Calculated properties

Task: estimate the r2SCAN with independent particles and HSE06's gap, at 589 nm result for T2-MgAl2C2 (gap: HSE06, wavelength: 589, thickness: 500).
Answer: refractive index at 589 nm, if that lies below the direct gap 2.76 and birefringence at 589 nm, if that lies below the direct gap 0.251

Task: estimate the r2SCAN+rVV10 with independent particles and HSE06's gap, at 589 nm result for CsAsH2 (Amm2) (gap: HSE06, wavelength: 589, thickness: 500).
Answer: refractive index at 589 nm, if that lies below the direct gap 2.08 and birefringence at 589 nm, if that lies below the direct gap 0.041

Task: estimate the r2SCAN+rVV10 with independent particles and G0W0's gap, at 589 nm result for TeBr2Cl2 (P2/c) (gap: G0W0, wavelength: 589, thickness: 500).
Answer: refractive index at 589 nm, if that lies below the direct gap 2.31 and birefringence at 589 nm, if that lies below the direct gap 0.303

Q: What does r2SCAN with independent particles and HSE06's gap, at 589 nm give for BaS3 (P-42_1m) (gap: HSE06, wavelength: 589, thickness: 500)?
A: The refractive index at 589 nm, if that lies below the direct gap is 2.49 and the birefringence at 589 nm, if that lies below the direct gap is 0.187.

Task: estimate the PBE with independent particles and HSE06's gap, at 589 nm result for HoBiCd2O6 (R3) (gap: HSE06, wavelength: 589, thickness: 500) (remark: 4f levels left out).
Answer: refractive index at 589 nm, if that lies below the direct gap 2.25 and birefringence at 589 nm, if that lies below the direct gap 0.050